Relaxed structures from a DFT study of Pb on Zn's site in MgZnO2 (Pmc21)

They can include metastable forms and reference structures, such as a clean host or a free molecule. Learned potentials proposed many of the starting structures, and made any amorphous part.

A periodic cell (Mg16O32PbZn15, charge +2), relaxed in DD-RSH-CAM with forces of up to 0.17 eV/Å left:
64
Lattice="-6.5291 5.614 5.1527 -6.5291 5.614 -5.1527 -6.5291 -5.614 5.1527" pbc="T T T"
Mg -6.56 4.579 -2.598
Mg -9.787 4.671 -2.579
O -8.182 3.751 -1.98
O -4.899 3.787 -1.991
O -9.806 6.522 -1.957
Mg -9.749 0.913 -0.08
Zn -11.428 3.835 -0.078
Mg -6.528 0.965 0.004
Mg -3.269 0.965 0.004
Zn -8.174 3.737 0.002
Zn -4.899 3.734 0.006
Mg -13.045 6.573 0.008
Mg -9.81 6.573 0.008
Zn -11.427 9.35 0.001
O -11.427 1.85 0.586
O -8.187 1.848 0.592
O -4.899 1.856 0.595
O -13.046 4.689 0.609
O -9.809 4.689 0.609
O -6.541 4.664 0.615
O -11.427 7.478 0.604
O -13.057 10.322 0.604
Zn -14.81 1.902 2.55
Zn -8.045 1.903 2.55
Mg -9.767 -1.035 2.554
Mg -6.539 -0.942 2.574
Pb -11.429 1.87 2.645
Zn -4.898 1.864 2.578
Mg -6.519 4.638 2.577
Mg -13.118 4.746 2.56
Mg -9.737 4.746 2.56
Zn -14.689 7.496 2.575
Zn -11.428 7.5 2.586
O -4.898 -1.878 3.114
O -16.338 6.528 3.121
O -8.144 -1.863 3.173
O -13.109 0.885 3.214
O -9.746 0.886 3.214
O -6.519 0.908 3.196
O -4.899 3.741 3.172
O -14.676 3.751 3.16
O -11.427 3.819 3.174
O -8.179 3.751 3.16
O -13.063 6.564 3.194
O -9.792 6.564 3.194
Mg -6.577 -4.701 5.073
Zn -8.152 -1.877 5.154
Zn -14.695 3.743 5.154
Zn -8.161 3.743 5.154
Mg -13.112 0.909 5.255
Mg -9.743 0.909 5.255
Zn -11.428 3.808 5.288
O -11.427 1.857 5.6
O -8.14 -3.766 5.744
O -14.71 1.864 5.743
O -8.145 1.864 5.743
O -9.785 -0.95 5.768
O -16.327 4.708 5.756
O -13.074 4.707 5.758
O -9.781 4.707 5.758
Mg -9.807 -0.976 7.729
Zn -14.695 1.882 7.728
Zn -11.427 1.861 7.677
O -13.046 0.914 8.274

A periodic cell (Mg16O32PbZn15, charge +1, net moment 1 μB), relaxed in DD-RSH-CAM with forces of up to 0.34 eV/Å left:
64
Lattice="-6.5291 5.614 5.1527 -6.5291 5.614 -5.1527 -6.5291 -5.614 5.1527" pbc="T T T"
Mg -6.567 4.594 -2.594
O -8.192 3.743 -1.989
O -4.898 3.778 -2.008
O -9.818 6.529 -1.972
Mg -9.753 0.915 -0.102
Zn -11.428 3.808 -0.091
Mg -6.531 0.965 -0.003
Mg -3.266 0.964 -0.003
Zn -8.179 3.738 -0.005
Zn -4.899 3.738 -0.015
Mg -9.808 6.576 -0.009
Zn -11.427 9.358 0.002
O -11.428 1.852 0.398
O -8.184 1.848 0.579
O -4.899 1.857 0.578
O -13.046 4.701 0.598
O -9.81 4.701 0.598
O -6.539 4.657 0.61
O -11.427 7.479 0.591
O -13.063 10.319 0.595
Mg -9.759 -1.021 2.558
Mg -6.536 -0.938 2.563
Mg -3.261 -0.938 2.563
Zn -14.77 1.879 2.557
Pb -11.428 1.852 2.585
Zn -8.085 1.878 2.557
Zn -4.898 1.871 2.563
Mg -6.523 4.631 2.564
Mg -13.106 4.748 2.559
Mg -9.749 4.747 2.56
Zn -14.69 7.497 2.559
Zn -11.427 7.494 2.575
O -4.898 -1.86 3.093
O -14.679 3.753 3.146
O -8.176 3.753 3.147
O -16.322 6.515 3.099
O -8.133 -1.871 3.163
O -6.508 0.914 3.181
O -4.898 3.746 3.168
O -11.428 3.932 3.212
O -13.07 6.575 3.188
O -9.785 6.575 3.188
O -13.199 0.834 3.251
O -9.656 0.833 3.251
Mg -6.573 -4.699 5.051
Zn -8.148 -1.877 5.148
Mg -6.518 0.962 5.144
Zn -14.688 3.743 5.139
Zn -8.167 3.743 5.139
Mg -13.103 0.913 5.242
Mg -9.752 0.913 5.242
Zn -11.428 3.797 5.242
O -8.142 -3.766 5.731
O -14.714 1.867 5.732
O -11.427 1.856 5.655
O -8.141 1.867 5.733
O -16.321 4.705 5.748
O -9.788 -0.957 5.762
O -13.077 4.713 5.755
O -9.778 4.713 5.755
Mg -9.803 -0.983 7.717
Zn -14.693 1.883 7.711
Zn -11.428 1.864 7.692
O -13.061 0.9 8.252

A periodic cell (Mg16O32PbZn15), relaxed in DD-RSH-CAM with forces of up to 0.11 eV/Å left:
64
Lattice="-6.5291 5.614 5.1527 -6.5291 5.614 -5.1527 -6.5291 -5.614 5.1527" pbc="T T T"
Mg -6.583 4.613 -2.575
O -8.205 3.728 -1.983
O -4.898 3.778 -2.013
O -9.834 6.538 -1.973
Mg -9.761 0.921 -0.131
Zn -11.427 3.793 -0.11
Mg -6.534 0.963 -0.003
Mg -3.263 0.963 -0.002
Zn -8.187 3.735 0.001
Zn -4.898 3.739 -0.024
Mg -9.808 6.577 -0.015
Zn -11.427 9.37 0.017
O -11.427 1.859 0.149
O -8.187 1.844 0.58
O -4.899 1.857 0.573
O -6.537 4.635 0.618
O -13.043 4.709 0.6
O -9.811 4.709 0.6
O -11.428 7.484 0.592
O -13.065 10.325 0.599
Pb -11.43 1.862 2.531
Mg -9.743 -1 2.577
Mg -6.541 -0.928 2.562
Mg -3.256 -0.928 2.562
Zn -14.74 1.852 2.577
Zn -8.116 1.853 2.576
Zn -4.899 1.875 2.56
Mg -6.53 4.614 2.562
Mg -13.081 4.746 2.576
Mg -9.773 4.747 2.576
Zn -14.687 7.496 2.554
Zn -11.427 7.492 2.578
O -4.898 -1.829 3.062
O -14.674 3.749 3.148
O -8.181 3.749 3.149
O -16.297 6.491 3.065
O -8.122 -1.885 3.17
O -6.494 0.924 3.179
O -4.898 3.747 3.176
O -13.072 6.589 3.19
O -9.782 6.589 3.19
O -13.28 0.784 3.317
O -9.579 0.787 3.314
O -11.427 4.017 3.271
Mg -6.564 -4.692 5.021
Mg -6.518 0.963 5.138
Zn -14.687 3.746 5.139
Zn -8.168 3.747 5.139
Zn -8.139 -1.879 5.154
Zn -11.427 3.796 5.232
Mg -13.109 0.908 5.255
Mg -9.747 0.908 5.253
O -8.139 -3.77 5.733
O -14.727 1.878 5.741
O -11.428 1.855 5.692
O -8.129 1.877 5.739
O -9.789 -0.978 5.77
O -16.318 4.711 5.751
O -13.091 4.721 5.765
O -9.764 4.721 5.765
Mg -9.795 -0.999 7.714
Zn -14.697 1.883 7.708
Zn -11.427 1.866 7.746
O -13.087 0.878 8.218
